Calculated properties

GeBi₂SeTe₃ (Imm2) by PET-OMat-S (machine-learned potential) → lowest zone-centre optic mode frequency (negative when imaginary) -99.53 1/cm
Ta₂S₅ (Pmmn) by MACE-MPA-0 (machine-learned potential) (remark: doubtful: it relaxed to a cell whose proportions differ from the given one's by over 8%) → lowest zone-centre optic mode frequency (negative when imaginary) 12.14 1/cm
Fe₃MnB₄ (Pm) by PET-OMat-S (machine-learned potential) → lowest zone-centre optic mode frequency (negative when imaginary) 206.9 1/cm
RuTiSn (P63/mmc) by PET-OMat-S (machine-learned potential) → lowest zone-centre optic mode frequency (negative when imaginary) -85.99 1/cm
ordered Sn₀.₅Si₀.₅O₂ (P2₁) by MACE-MPA-0 (machine-learned potential) → lowest zone-centre optic mode frequency (negative when imaginary) 82.37 1/cm
ordered In₀.₅Ga₀.₅P₀.₅Sb₀.₅ (P3m1) by LDA → lowest zone-centre optic mode frequency (negative when imaginary) 43.36 1/cm
PbScAsBr₂ (P6̄m2) by rVV10 → lowest zone-centre optic mode frequency (negative when imaginary) -77.50 1/cm
ordered InP₀.₅Sb₀.₅ (P3m1), pressurized to 3 GPa by PBE → lowest zone-centre optic mode frequency (negative when imaginary) 30.39 1/cm
wurtzite GaN (P63mc), +2.4% biaxial strain in the (10-10) plane, other dimensions held by PET-OMAD-S+D3(BJ) (machine-learned potential) → lowest zone-centre optic mode frequency (negative when imaginary) 131.7 1/cm
Sb₂Te₃, nanosheet by LDA → lowest zone-centre optic mode frequency (negative when imaginary) 48.96 1/cm
MoReO₆ (P4mm) by PBEsol → lowest zone-centre optic mode frequency (negative when imaginary) 53.25 1/cm
Cu2ClBr (P3m1) by GFN1-xTB (tight binding) → lowest zone-centre optic mode frequency (negative when imaginary) 22.09 1/cm
Ga₆EuNa (P4/mmm) by MACE-MPA-0 (machine-learned potential) → lowest zone-centre optic mode frequency (negative when imaginary) -27.27 1/cm
InSbAl₂N₄ (Pm) by PET-MAD-S 1.6 (machine-learned potential) → lowest zone-centre optic mode frequency (negative when imaginary) 99.34 1/cm
YGa2N3 (P3m1) by MACE-MPA-0+D3(BJ) (machine-learned potential) → lowest zone-centre optic mode frequency (negative when imaginary) -34.54 1/cm
SnZrPb₂O₆ (P4mm) by SevenNet-l3i5 (machine-learned potential) → lowest zone-centre optic mode frequency (negative when imaginary) -73.47 1/cm
ZnPdMn₂ (P4/mmm) by PBE (remark: not the ground state) → lowest zone-centre optic mode frequency (negative when imaginary) 132.3 1/cm
Al₂Zn (P3̄m1) by r2SCAN (remark: doubtful: the k-mesh, or the interpolation on it, may be too coarse) → lowest zone-centre optic mode frequency (negative when imaginary) 97.81 1/cm
ordered ZnS₀.₅Se₀.₅ (P3m1), uniaxially strained by -1.5% along [112̄0] by PET-OMat-S (machine-learned potential) → lowest zone-centre optic mode frequency (negative when imaginary) 61.25 1/cm
GaMo₂ (P6₃/mmc) by PBE → lowest zone-centre optic mode frequency (negative when imaginary) -77.09 1/cm
Ni₆CoMn (P4/mmm) by SevenNet-l3i5 (machine-learned potential) → lowest zone-centre optic mode frequency (negative when imaginary) 144.5 1/cm
NiPdPt₂Fe₂ (Cm) by PET-OMat-S (machine-learned potential) → lowest zone-centre optic mode frequency (negative when imaginary) 100.0 1/cm
InAlCO (P63mc) by r2SCAN → lowest zone-centre optic mode frequency (negative when imaginary) 80.28 1/cm
Zn₂CuNi (Pmmm), -2.4% (010) biaxial strain by vdW-DF-cx → lowest zone-centre optic mode frequency (negative when imaginary) 123.1 1/cm
half-Heusler SnPdZr by MACE-MPA-0 (machine-learned potential) → lowest zone-centre optic mode frequency (negative when imaginary) 165.0 1/cm
Ru₇Nb₅TaTi (Amm2) by PBE → lowest zone-centre optic mode frequency (negative when imaginary) -98.58 1/cm
AlCoRuTa (P4mm) by r2SCAN → lowest zone-centre optic mode frequency (negative when imaginary) 144.0 1/cm
hcp Ag (P6₃/mmc) by PBEsol → lowest zone-centre optic mode frequency (negative when imaginary) 71.32 1/cm
Al₂ScYO₆ (I4̄2m) by PBE → lowest zone-centre optic mode frequency (negative when imaginary) -236.7 1/cm
Zn4S2SeTe (Pmm2), -1% biaxial strain in the (010) plane by PBEsol → lowest zone-centre optic mode frequency (negative when imaginary) 43.96 1/cm
RuNb (P6̄m2), in the unit cell of MoRu by r2SCAN (remark: doubtful) → lowest zone-centre optic mode frequency (negative when imaginary) 69.74 1/cm
AlInZn₃O₆ (R3m), uniaxially strained by +2% along [0001] by PBEsol → lowest zone-centre optic mode frequency (negative when imaginary) 54.87 1/cm